A neutral Ti vacancy (VTi) (site 1 of 2) in NbTi2HfSi8 in Pm, #6 (24-atom supercell) was studied in r²SCAN, where its mean radial displacement of the defect's first coordination shell (positive outward) equals -0.081 Å and its maximum atomic displacement in the host lattice equals 0.130 Å.
Within GGA-PBE, a neutral Al vacancy (VAl) (site 3 of 5) in ordered AlP0.2As0.8 in P1, #1 (30-atom supercell) is found to have a mean radial displacement of the defect's first coordination shell (positive outward) of 0.016 Å and a maximum atomic displacement in the host lattice of 0.173 Å.
A neutral Mo vacancy (VMo) in ordered W0.5Mo0.5STe in P3m1, #156 (24-atom supercell) was studied in PBE+D3(BJ), where its mean radial displacement of the defect's first coordination shell (positive outward) equals -0.059 Å and its maximum atomic displacement in the host lattice equals 0.141 Å.
A neutral Hf vacancy in HfZrO4 in I41/a (24-atom cell) was studied in GGA-PBE, where its mean radial displacement of the defect's first coordination shell (positive outward) equals 0.212 Å and its maximum atomic displacement in the host lattice equals 0.272 Å.
Within rVV10, a neutral Sb vacancy (site 2 of 2) in PbSb4Te7 in P-3m1 (36-atom cell) is found to have a mean radial displacement of the defect's first coordination shell (positive outward) of -0.011 Å and a maximum atomic displacement in the host lattice of 0.220 Å.
Within GGA-PBEsol, a neutral O vacancy (VO) (next to 2 Ta and 1 Y) in Ta2ScYO8 in P2, #3 (24-atom supercell) is found to have a mean radial displacement of the defect's first coordination shell (positive outward) of -0.042 Å and a maximum atomic displacement in the host lattice of 0.114 Å.
Within r²SCAN, a neutral Mg vacancy (VMg) (4-fold site) in trimagnesium diphosphide in P-3m1, #164 (30-atom supercell) is found to have a mean radial displacement of the defect's first coordination shell (positive outward) of 0.096 Å and a maximum atomic displacement in the host lattice of 0.310 Å.
A neutral Si vacancy (VSi) (site 2 of 2) in ordered Hf0.5Zr0.5SiO4 in I-4m2, #119 (36-atom supercell) was studied in GGA-PBE, where its mean radial displacement of the defect's first coordination shell (positive outward) equals 0.071 Å and its maximum atomic displacement in the host lattice equals 0.097 Å.
A neutral Ta vacancy (VTa) in W2TaN3 in R32, #155 (24-atom supercell) was studied in r²SCAN, where its mean radial displacement of the defect's first coordination shell (positive outward) equals 0.053 Å and its maximum atomic displacement in the host lattice equals 0.069 Å.
Within GGA-PBEsol, a neutral Ni vacancy (VNi) in AlCuNiCo in I-4m2, #119 (32-atom supercell) is found to have a mean radial displacement of the defect's first coordination shell (positive outward) of -0.013 Å and a maximum atomic displacement in the host lattice of 0.038 Å.
Within GGA-PBEsol, a neutral O vacancy (VO) (site 1 of 4) in Zr7Sr2O16 in R-3, #148 (25-atom supercell) is found to have a mean radial displacement of the defect's first coordination shell (positive outward) of 0.045 Å and a maximum atomic displacement in the host lattice of 0.096 Å.
Within GGA-PBE, a neutral Bi vacancy (VBi) in rock-salt yttrium monobismuthide in Fm-3m, #225 (32-atom supercell) is found to have a mean radial displacement of the defect's first coordination shell (positive outward) of 0.018 Å and a maximum atomic displacement in the host lattice of 0.021 Å.
A neutral Co-on-Fe antisite (Co_Fe) in LiMgPdSn-type CoFeVSi (32-atom supercell) was studied in GGA-PBE, where its mean radial displacement of the defect's first coordination shell (positive outward) equals 0.012 Å and its maximum atomic displacement in the host lattice equals 0.022 Å.
A neutral Nb vacancy (VNb) (site 1 of 2) in Nb3ZrC4 in R-3m, #166 (32-atom supercell) was studied in GGA-PBEsol, where its mean radial displacement of the defect's first coordination shell (positive outward) equals 0.054 Å and its maximum atomic displacement in the host lattice equals 0.066 Å.
Within GGA-PBEsol, a neutral O vacancy (next to 2 Nb) in Ba2NbTiO6 in P4/mmm (30-atom cell) is found to have a mean radial displacement of the defect's first coordination shell (positive outward) of 0.035 Å and a maximum atomic displacement in the host lattice of 0.053 Å.
Within GGA-PBE, a neutral Fe-on-Ni antisite (FeNi) in FeNi in R-3m, #166 (32-atom supercell) is found to have a mean radial displacement of the defect's first coordination shell (positive outward) of 0.011 Å and a maximum atomic displacement in the host lattice of 0.024 Å.
Within r²SCAN, a neutral Se vacancy (VSe) (site 3 of 3) in Mg6S2Se3Te in P3m1, #156 (48-atom supercell) is found to have a mean radial displacement of the defect's first coordination shell (positive outward) of -0.225 Å and a maximum atomic displacement in the host lattice of 0.311 Å.
A neutral Al vacancy in Nb6AlIn in Pm-3 (32-atom cell) was studied in r²SCAN, where its mean radial displacement of the defect's first coordination shell (positive outward) equals 0.059 Å and its maximum atomic displacement in the host lattice equals 0.074 Å.
A neutral Al vacancy (VAl) in AlPd4RuI2 in I4/mmm, #139 (32-atom supercell) was studied in PBE+D3(BJ), where its mean radial displacement of the defect's first coordination shell (positive outward) equals -0.061 Å and its maximum atomic displacement in the host lattice equals 0.129 Å.
Within GGA-PBE, a neutral P vacancy (VP) (site 3 of 4) in Ga5NP4 in R3m, #160 (30-atom supercell) is found to have a mean radial displacement of the defect's first coordination shell (positive outward) of -0.121 Å and a maximum atomic displacement in the host lattice of 0.222 Å.
Within GGA-PBEsol, a neutral Ge vacancy (VGe) in full-Heusler Co2FeGe (32-atom supercell) is found to have a mean radial displacement of the defect's first coordination shell (positive outward) of -0.045 Å and a maximum atomic displacement in the host lattice of 0.045 Å.
A neutral Ga-on-Sb antisite (GaSb) (site 2 of 2) in Ga3PSb2 in P3m1, #156 (24-atom supercell) was studied in GGA-PBEsol, where its mean radial displacement of the defect's first coordination shell (positive outward) equals -0.149 Å and its maximum atomic displacement in the host lattice equals 0.155 Å.
A neutral As-on-Al antisite (AsAl) (site 1 of 3) in ordered Al0.375Ga0.625As in P1, #1 (32-atom supercell) was studied in GGA-PBE, where its mean radial displacement of the defect's first coordination shell (positive outward) equals 0.134 Å and its maximum atomic displacement in the host lattice equals 0.161 Å.
Within GGA-PBEsol, a neutral W vacancy (VW) (next to 12 Al) in Al5NiW2 in P4/mmm, #123 (32-atom supercell) is found to have a mean radial displacement of the defect's first coordination shell (positive outward) of 0.047 Å and a maximum atomic displacement in the host lattice of 0.473 Å.
A neutral N vacancy in Ga2NP in P3m1 (36-atom cell) was studied in GGA-PBE, where its mean radial displacement of the defect's first coordination shell (positive outward) equals -0.024 Å and its maximum atomic displacement in the host lattice equals 0.698 Å.
Within GGA-PBEsol, a neutral Ta vacancy (VTa) in TaTeF2 in P4/mmm, #123 (32-atom supercell) is found to have a mean radial displacement of the defect's first coordination shell (positive outward) of 0.132 Å and a maximum atomic displacement in the host lattice of 0.548 Å.
A neutral Ga vacancy (VGa) (site 1 of 3) in ordered Ga0.5Al0.5Sb in Cm, #8 (36-atom supercell) was studied in LDA, where its mean radial displacement of the defect's first coordination shell (positive outward) equals -0.304 Å and its maximum atomic displacement in the host lattice equals 0.378 Å.
Within GGA-PBE, a neutral Ag vacancy (VAg) in BiAgK2 in Cmcm, #63 (32-atom supercell) is found to have a mean radial displacement of the defect's first coordination shell (positive outward) of 0.023 Å and a maximum atomic displacement in the host lattice of 0.171 Å.
A neutral Bi vacancy (VBi) (site 2 of 2) in ZrBi2PbO6 in R3, #146 (30-atom supercell) was studied in LDA, where its mean radial displacement of the defect's first coordination shell (positive outward) equals 0.359 Å and its maximum atomic displacement in the host lattice equals 0.653 Å.
Within GGA-PBE, a neutral Al-on-In antisite (AlIn) in AlInScN3 in P3m1, #156 (24-atom supercell) is found to have a mean radial displacement of the defect's first coordination shell (positive outward) of -0.115 Å and a maximum atomic displacement in the host lattice of 0.366 Å.
Within rev-vdW-DF2, a neutral Te-on-Bi antisite (TeBi) (site 1 of 3) in GeBi3SbTe7 in P3m1, #156 (36-atom supercell) is found to have a mean radial displacement of the defect's first coordination shell (positive outward) of -0.037 Å and a maximum atomic displacement in the host lattice of 0.072 Å.
Within GGA-PBEsol, a neutral Sn-on-Si antisite (SnSi) (site 4 of 4) in ordered Si0.5Ge0.125Sn0.375 in R3m, #160 (32-atom supercell) is found to have a mean radial displacement of the defect's first coordination shell (positive outward) of 0.137 Å and a maximum atomic displacement in the host lattice of 0.197 Å.